First-principles data

## a-HfO2 (6.7 OH/nm²), reaction [C2H2N3]* + HfCp(NMe2)3 → NMe2* + [C2H2N3]Hf(C5H5)(NMe2)2* (HfCp(NMe2)3 = (cyclopentadienyl)tris(dimethylamido)hafnium) at a full inhibitor layer of 1,2,4-triazole (bound by triazole + OH* → C2H2N3* + H2O; 4.2 per nm²), less one molecule per cell,, 1.19 nm² periodic slab, gas held at 10 Pa
transition-state theory on rev-vdW-DF2//r²SCAN+rVV10 results
remark: not checked against measurements; an unconfirmed saddle; one patch of a glass that a learned potential made; with estimated vibrations
decadic logarithm of the rate coefficient in s⁻¹ for reaction out of the adsorbed state at 250 °C: -6.1